Simulation summary

LaTaON2 (Fmmm) by r2SCAN meta-GGA → mean Bader charge on lanthanum atoms 2.01 e, mean Bader charge on tantalum atoms 2.73 e, mean Bader charge on oxygen atoms -1.36 e, mean Bader charge on nitrogen atoms -1.70 e
Y-Cu-Sn compound YCu2Sn2 (C2/m) by r2SCAN meta-GGA → mean Bader basin volume V_Bader of Y 17.5 Å³, mean Bader basin volume V_Bader of Cu 16.1 Å³, mean Bader basin volume V_Bader of Sn 25.9 Å³
NiCoSnF6 (nickel cobalt tin fluoride) (P312) by r2SCAN+U → shear modulus G 23.7 GPa, elastic modulus (E) 64.7 GPa, lateral contraction ratio ν 0.36, D_calc 4.63 g/cm³, bulk modulus 76.5 GPa, A^U 1.0
La-Ni-Ga compound LaNi6Ga4 (P-6m2) by r2SCAN meta-GGA → wavelength at the reflectance minimum 390 nm, reflectance at the local minimum of the reflection spectrum 42 %
C16H14N8S2 (P21/c) by r2SCAN+rVV10 → DOS effective mass m_d* of the conduction band 3.6 m_0, effective density of states in the conduction band at 300 K 1.7e+20 cm^-3, splitting between the lowest and second-lowest conduction bands 0.00 eV, valence-band hole effective mass 4.3 m_0, hole DOS mass m_dh 4.1 m_0, effective density of states for holes at T = 300 K 2.1e+20 cm^-3
CeOsSi3 (cerium osmium silicide) (I4mm) by r2SCAN meta-GGA → largest magnetic moment from the spin density integrated over an atomic sphere 0.67 μB
Dy-124 (Ba2DyCu4O8) by r2SCAN meta-GGA → average volume per atom 13 Å³/atom
Na3Bi2NpS6 (sodium bismuth neptunium sulfide) (C2/m) by r2SCAN meta-GGA → electron occupation of the 6s subshell per bismuth atom 2.0, occupied Bi 6s band centre relative to the VBM -10.79 eV, electron occupation of the 6p subshell per bismuth atom 2.1, electron occupation of the 6d subshell per neptunium atom 1.9, electron occupation of the 5f subshell per neptunium atom 4.2, occupied Np 5f band centre relative to the VBM -0.32 eV
Sr-Mg-In compound Sr5MgIn4 (P4/mmm) by r2SCAN meta-GGA → abs. cross section per particle volume (small sphere in water, 400–700 nm) 31 μm²/μm³, abs. cross section per particle volume (small sphere in water, 700–1350 nm) 6.9 μm²/μm³
ordered CuIn0.5Al0.5Se0.5S1.5 (P1) by r2SCAN meta-GGA → formation energy per atom -0.8 eV/atom
Li2CrO2F (P-3m1) by r2SCAN+U → formation energy per atom -2.7 eV/atom
C44H28LiN4 (P-1) by r2SCAN+rVV10 → hole effective mass at 13° from the c axis 11 m_0, hole mass m_h at 22 degrees from [110] 18 m_0